First-principles data

Q: What does DD-PBE0 on r²SCAN+rVV10 geometries give for TiO2:Ga (rutile, 2 Ga_Ti + 1 V_O in 8 f.u.) (film orientation: (110), biaxial strain: -2%, space group: Cm, configuration: lowest in energy found) (remark: not checked against measurements; for one orientation of the dopants)?
A: The computed bandgap is 3.67 eV.

Q: What does HSE06 on r²SCAN+rVV10 geometries give for calcium- and tantalum-codoped wurtzite GaN, with 25% and 12.5% of cation sites occupied, respectively (no applied stress, one SQS realization with cell contents Ga30Ca12Ta6N48) (remark: this method missed its lab check)?
A: The computed bandgap (counting any defect levels) is 2.34 eV.

Q: What does HSE06 on r²SCAN+rVV10 geometries give for tetragonal (P42/nmc) Hf0.5Zr0.5O2 with Sn on 6.25% of the cation sites (clamped to the polar phase's (111) plane at 0% biaxial strain, in its own lowest orientation, one quasi-random Hf15Zr15Sn2O64 cell) (remark: not checked against measurements)?
A: The computed bandgap (counting any defect levels) is 5.79 eV.

Q: What does HSE06 on r²SCAN+rVV10 geometries give for non-polar orthorhombic (Pbcn) HfO2 with Si on 6.25% of the cation sites (clamped to the polar phase's (111) plane at +1% biaxial strain, in its own lowest orientation, one quasi-random Hf30Si2O64 cell) (remark: not checked against measurements)?
A: The computed bandgap (counting any defect levels) is 6.45 eV.